Calculated properties

With LDA, we obtain for ordered Sc0.5Al0.5N (space group Pmc2_1) (+0.75% uniaxial strain along [010]) a theoretical minimum vertical band gap of 2.160 eV. With HSE06, we obtain for Li3NbS3Te (space group R3m) (-1% biaxial strain in the (0001) plane) a theoretical minimum vertical band gap of 3.359 eV. With HSE06+D3(BJ), we obtain for Y2In2Se5S (space group Cm) (-3% uniaxial strain along [001]) a theoretical minimum vertical band gap of 1.337 eV, a strain-induced change in total energy of 4.353 meV per atom and a uniaxial stress (tension positive) of -1.639 GPa. Calculations on PdP2 (space group C2/c) with HSEsol yield a theoretical minimum vertical band gap of 1.344 eV. With MN15, we obtain for YMoN3 (space group Ama2) (+1.5% biaxial strain in the (010) plane, other dimensions held) a theoretical minimum vertical band gap of 3.965 eV. Calculations on GeAlSbSe (space group P3m1) with HSE06+D3(BJ) yield a theoretical minimum vertical band gap of 1.112 eV and a directionally averaged hole effective mass (harmonic mean) of 0.257 m_e. With r2SCAN0+SOC, we obtain for CsBaN3O6 (space group R3) (on the lattice of CsCaN3O6) a theoretical minimum vertical band gap of 5.240 eV. Calculations on InGa2AlAs4 (space group Cm) (on the lattice of InGa2AlP4) with DD-r2SCANH yield a theoretical minimum vertical band gap of 2.194 eV.